DFT results

Crystal & Symmetry & Case & Method & Result \\
\hline
BiSbSTe2 & - & sheet & PBE+D3(BJ) & cell length a 4.174 Å; average nearest-neighbor distance ⟨dNN⟩ 2.962 Å; out-of-plane distance between the outermost atoms 6.964 Å \\
Al2PAs & R3m & - & PBEsol & cell length a 3.939 Å; cell parameter along the c axis 19.30 Å; mass per unit volume 3.070 g/cm³; average nearest-neighbor distance ⟨dNN⟩ 2.392 Å; mean bond length at the Al site for 4-fold coordination 2.413 Å \\